Calcium at the boron position (CaB) in Al7BN8 (space group No. 8) (an ordered alloy) was studied in HSE06 hybrid DFT (remark: not checked against measurements), where its zero-phonon energy for electron capture at a centre of charge 0 equals 4.54 eV, its lattice reorganization energy λ (e⁻ capture, initial q = 0) equals 0.81 eV, its mean energy of the phonons coupled to electron capture by a center of charge 0 equals 81 meV, its lower limit on the Huang–Rhys factor for electron capture by a center of charge 0 equals 10.0, its classical activation energy for non-radiative electron capture by a centre of charge 0 equals 4.29 eV and its vertical emission energy for radiative electron capture by the 0 state equals 3.73 eV. Within r2SCAN+rVV10, the etch step (*O)3Si(CH3) + HF(g) + NH3(g) → (*O)2SiF(CH3) + *OH + NH3(g) (HF breaking the Si-O back bond, with NH3 as the proton's relay) on α-cristobalite SiO2(101) with a surface Si-CH3 density of 4.9 nm⁻² (1.63 nm² cell) (remark: not checked against measurements; a better way to the gas may need less) is found to have a desorption energy of the gas-phase product of 0.26 eV. Within PBE0-D3(BJ) on r2SCAN+rVV10 geometries, the reaction Y-O + HCl → Y-Cl + H-O of one molecule with one Y-O bond in amorphous-phase Y2O3 (at one 2.22 Å bond picked as typical, with the attacked Y bonded to 6 O, and the leaving O to 4 Y at angles of 104°, 106° and 135° to the bond) (remark: the same calculation in r2SCAN+rVV10 missed its lab check on reaction energies; a learned potential made the glass; other bonds change too; the search is unsure in glasses with a metal; the molecule falls apart with no barrier; the attacked bond doesn't fully break; counted from a lower form of the glass) is found to have a reaction energy relative to the gas-phase molecule and the pristine glass (negative = exothermic) of -0.73 eV. Ga_Al near the Al2O3/GaN(0001) interface (4.9 Å into the amorphous Al2O3 from interface 2, the N face, (000-1), of GaN against Al2O3, at a site bonded to 5 O, Fermi level at the VBM of GaN, against α-Ga and fcc Al) was studied in HISS (remark: one site in one model; a hybrid's energy for a metal is a doubtful reference; not checked against measurements), where its defect formation energy in charge state 0 equals 3.20 eV. The band of the bend of OH bonded to two Hf (the lower in wavenumber of 2 such; one mode per cell) at the reacting site before the step O-H* + GaEt3 → O-GaEt2* + C2H6 on hydroxylated m-HfO2(-111) surface (OH coverage: 2.3 nm⁻² terminal, 2.3 nm⁻² bridging) (1.3 nm² cell) was studied in GGA-PBEsol (remark: not checked against measurements; rough, from few k-points), where its IR band intensity per simulation cell (sum over both field directions parallel to the surface) equals 150 km/mol. N substituting for O near the SiO2/Al0.25Ga0.75N interfaces on both polar faces (1.2 Å into the amorphous SiO2 from interface 2, the N face, (000-1), of Al0.25Ga0.75N against SiO2, at a site bonded to 2 Si) was studied in HSE06 hybrid DFT (remark: one site in one model; includes a wider rearrangement of the stack; not converged with the cell's size; this method missed its lab check; includes rebonding), where its configuration coordinate displacement ΔQ for the +1/-1 transition equals 12.2 amu^½ Å. A sulfur–vacancy defect pair (SAs–VAs) in cubic GaAs (net spin 0 μB at charge 0 and 1 μB at charge -1) was studied in r2SCAN meta-GGA (remark: the same atoms are lower as another defect; it has rearranged away from the named sites; this method missed its lab check), where its (0/-1) level relative to the valence band maximum equals 0.46 eV and its (0/-1) level's depth below the conduction band minimum equals 0.50 eV. GaMe3 adsorbed on hydroxylated monoclinic ZrO2(-111), with 2.3 terminal OH, 2.3 bridging OH and 2.3 H2O per nm² (coverage 0.75 per nm², intact) was studied in r2SCAN+rVV10 (remark: a bond of the surface opens), where its min. d(Ga–O), adsorbate Ga to surface O equals 2.05 angstrom and its largest Δr(Ga–C) upon adsorption equals 0.043 angstrom. Within r2SCAN on HSE06 geometries, mercury at the aluminum position (HgAl) in wurtzite AlN (charge 0, spin 1/2, about C3v symmetry, nucleus: Hg with 4 N at 2.16 to 2.27 Å, part of the defect, 2.27 Å from the atom with the most spin) is found to have a Voronoi spin population of the atom of 0.102 electrons. gaseous Ga(GeH3)Cl2 (name: dichloro(germyl)gallium) was studied in G0W0@ωB97X-D3(BJ)//ωB97X-D3(BJ) (remark: not checked against measurements), where its IE of occupied level 8, numbered from the top with degenerate levels merged equals 15.4 eV, its IE of occupied level 9, numbered from the top with degenerate levels merged equals 19.1 eV, its IE of occupied level 10, numbered from the top with degenerate levels merged equals 24.4 eV, its IE of occupied level 11, numbered from the top with degenerate levels merged equals 25.0 eV, its IE of occupied level 12, numbered from the top with degenerate levels merged equals 27.5 eV and its IE of occupied level 13, numbered from the top with degenerate levels merged equals 27.5 eV. the deposition of WSi2(s) from W(CO)6(g) and 2 SiH3CH3(g), releasing 6 CO(g), 2 H2(g) and 2 CH4(g) was studied in CCSD(T) with measured sublimation enthalpies and rev-vdW-DF2's formation energy of the solid, where its ΔH_298K for the reaction equals 0.82 eV. Zirconium at the lanthanum position (ZrLa) in hexagonal La2O3 (space group No. 164) (charge 0, spin 1/2, about Cs symmetry, nucleus: La with 7 O at 2.34 to 2.77 Å, 6.4 Å from the atom with the most spin, mean of 2 alike) was studied in PBEsol on HSE06 geometries (remark: this charge is never the stable one), where its Voronoi spin population of the atom equals 0.005 electrons.